Simulation summary

crystal & space group & theory & ħω_p (majority spin) [eV] & Fermi-level DOS of majority-spin electrons [per eV per atom] & λ_ep for majority-spin carriers & electron–phonon transport coupling constant λ_tr for majority-spin carriers & ħω_p (minority spin) [eV] & N(E_F) for minority spin [per eV per atom] \\
\hline
half-Heusler MnIrSb & F-43m & PBEsol & 3.6 & 0.38 & 0.54 & 0.58 & 0.20 & 0.032 \\